{"formula": "an isolated pair of neutral Cd and Sn atoms", "case": "lowest electronic state found, relative to the separate atoms", "xc": "scalar-relativistic ωB97M-V", "remark": "not checked against measurements", "interaction energy at a separation of 1.4 Å [eV]": 49.43, "interaction energy at a separation of 1.5 Å [eV]": 32.30, "interaction energy at a separation of 1.6 Å [eV]": 21.18, "interaction energy at a separation of 1.8 Å [eV]": 9.028, "interaction energy at a separation of 2 Å [eV]": 3.587, "interaction energy at a separation of 2.2 Å [eV]": 1.117}
{"formula": "Te–Ta pair (neutral atoms, isolated)", "case": "vs. Ecm, classical scattering on the repulsive part of V(r), lowest state found", "xc": "scalar-relativistic r2SCAN", "remark": "not checked against measurements", "diffusion cross-section Q⁽¹⁾ at E = 100 eV [Å²]": 5.73, "diffusion cross-section Q⁽¹⁾ at E = 300 eV [Å²]": 3.68, "diffusion cross-section Q⁽¹⁾ at E = 1000 eV [Å²]": 2.09, "diffusion cross-section Q⁽¹⁾ at E = 3000 eV [Å²]": 1.18}
{"formula": "C substitutionals on Si sites at the (101) TB in C54 TiSi2", "case": "solute density 2.49 per nm², axis labels chosen so that a < b < c", "xc": "PBEsol + Landauer transport", "remark": "the same calculation in r2SCAN missed its lab check on pure metals' clean boundaries; may not be converged", "excess specific resistance relative to the clean boundary [fΩ m²]": 0.262, "resistance-area product [fΩ m²]": 1.23, "average probability of electron reflection [%]": 44.2, "Landauer–Büttiker conductance per unit area [×10¹⁵ S/m²]": 0.3587}
{"formula": "gas-phase dissociation Hf(SiH3)(OMe)3⁺ → Hf(SiH3)(OMe)2⁺ + OCH3", "xc": "ωB97M-V//ωB97X-D3(BJ)", "remark": "not checked against measurements", "ΔE of dissociation at 0 K [eV]": 3.49}